Computed values

Calculations on the reaction SiH* → H* + Si* on Cu(111) with RPBE//rev-vdW-DF2 (remark: not checked against measurements) yield a surface reaction energy ΔE, each adsorbate in its own cell of 0.30 eV. Calculations on paired Sc_Al substituents at the 180° DW on (21-30) in wz-AlN (IDB* inversion domain boundary, kinks every 2½ unit cells, wall step by motion of these kinks, defect charge 0, positions (0.333, 0.667, 0) and (-0.667, -0.333, 0) in units of the nonpolar parent's lattice vectors, 1 defect per 82 Å² of wall) with HSE06 on r²SCAN+rVV10 geometries (remark: not checked against measurements) yield an Ea for domain-wall motion past the defect (overall, easy direction) of 1.101 eV, an overall barrier to wall passage through the defect, higher-barrier direction of 1.114 eV and an energy barrier for moving the defect-free domain wall over the same wall area of 1.011 eV. Calculations on the gas-phase reaction In(NEt2)3 → InH(NEt2)2 + EtN=CHMe with transition-state theory on PBE0-D3(BJ) (remark: not checked against measurements) yield a log10 of the first-order rate coefficient at the high-pressure limit, in s⁻¹, at 200 °C of -2.9, a log10 of the first-order rate coefficient at the high-pressure limit, in s⁻¹, at 300 °C of -0.1 and a log10 of the first-order rate coefficient at the high-pressure limit, in s⁻¹, at 400 °C of 1.9. With transition-state theory on optB88-vdW//r²SCAN+rVV10, we obtain for H2 adsorbed on a full inhibitor layer of acetylacetone (enol) (bound by Hacac + OH* → C5H7O2* + H2O; 2.0 per nm²) on amorphous TiO2 with 4.1 OH per nm² (1.46 nm² cell) (remark: r2SCAN+rVV10 missed its lab check on layers' densities and losses; one patch of a glass that a learned potential made) an Arrhenius E_des for intact molecular desorption at 250 °C of 0.07 eV, a log10 k_des (k_des in s⁻¹) for desorption of the intact molecule at 150 °C of 12.4, a log10 k_des (k_des in s⁻¹) for desorption of the intact molecule at 250 °C of 12.6, a log10 k_des (k_des in s⁻¹) for desorption of the intact molecule at 350 °C of 12.7 and a log10 k_des (k_des in s⁻¹) for desorption of the intact molecule at 450 °C of 12.8. Calculations on the gas-phase insertion reaction of SiF2 with SiH2Cl2 giving SiHCl2SiHF2 with transition-state theory with Eckart tunneling on CCSD(T)//ωB97X-D3(BJ) (remark: the same calculation in ωB97M-V missed its lab check on rates; may be far slower at low pressure) yield a log10(k∞/cm³ molecule⁻¹ s⁻¹) at 100 °C of -30.7, a log10(k∞/cm³ molecule⁻¹ s⁻¹) at 200 °C of -27.2, a log10(k∞/cm³ molecule⁻¹ s⁻¹) at 300 °C of -24.9 and a log10(k∞/cm³ molecule⁻¹ s⁻¹) at 400 °C of -23.3. With HSE06 on r²SCAN+rVV10 geometries, we obtain for wurtzite AlN alloyed with La at 8.33% of the cation sites (ε = +1% (biaxial), (0001) film, Al44La4N48 SQS supercell, collective wurtzite-to-wurtzite inversion via the layered-hexagonal geometry) a calculated Eg (at the transition state) of 3.58 eV. Calculations on an In atom (bonded to 6 O; 2.82 Å from the defect) at interstitial H (charge -1; as a hydroxyl; nearest metals In at 2.6 Å, In at 2.7 Å, Ga at 2.8 Å, In at 2.8 Å and In at 3.0 Å) in amorphous oxide of In and Ga in the atomic ratio 1:1 with DFT (r2SCAN) (remark: such values missed their lab check, which had only other elements; a learned potential made the glass; the structure isn't a minimum in HSE06; metals trap two of the electrons, and in HSE06 such forms are almost never as stable as charge +1; includes a lasting rearrangement of the glass) yield a C_Q(¹¹⁵In) of -155 MHz and an asymmetry parameter of the nuclear quadrupole interaction of 0.29. With rev-vdW-DF2, we obtain for Ta(CH3NCH2)(N(CH3)2) adsorbed on N-terminated ε-TaN(10-11) a maximum C-N bond length within the adsorbate of 1.48 Å.